Calculated properties

At the GGA-PBEsol level, Ni$_2$SnPb$_7$ in C2, #5 shows a mean atomic volume of 26.4 Å3/atom.
At the GGA-PBEsol level, Sn2SiGeSe6 in R3 shows an incompressibility of 50 GPa.
According to rVV10, PbMgSSe in C2/m, #12 (remark: doubtful: it includes the strain energy of another functional's geometry) has an E$_f$ of -0.98 eV/atom.
At the PET-OMAD-S+D3(BJ) (machine-learned potential) level, Al5PSb4 in R3m shows an incompressibility of 59 GPa.
At the rVV10 level, HfZrBr$_5$Cl in Cm, #8 shows a calculated electronic band gap of 0.00 eV.
At the Stillinger-Weber (force field) level, Cd$_2$Zn$_3$S$_2$Se$_3$ in R3m, #160 (+1% biaxial strain in the (11-20) plane) shows a lowest zone-center optical phonon frequency (negative if imaginary) of 46.86 cm⁻¹.
According to r2SCAN-L, Ni$_6$InSb in P$\bar{6}$m2, #187 has a mean atomic volume of 12.8 Å3/atom.
According to HSE, HfCu2Zn in P4/mmm (remark: without LO-TO splitting) has an ω$_{max}$(Γ) of 173 cm⁻¹.
According to r2SCAN+D3(BJ), α-Bi$_2$SeO$_5$ (+1.6% biaxial strain in the (100) plane) has a distance from O to its farthest first-shell neighbor of 2.458 Å and a strain component in the direction normal to (100) of -1.380 %.
According to GGA-PBEsol, CuPS$_3$ in P4$_2$/mnm, #136 (+3.6% uniaxial strain along [001]) has a lowest zone-center optical phonon frequency (negative if imaginary) of 39.16 cm⁻¹.
At the GGA-PBEsol level, CsRbIBr in Imm2, #44 shows a calculated electronic band gap of 3.64 eV.
At the AM05 level, Ti$_4$AgAl$_5$ in P4/mmm, #123 shows an E$_f$ of -0.36 eV/atom.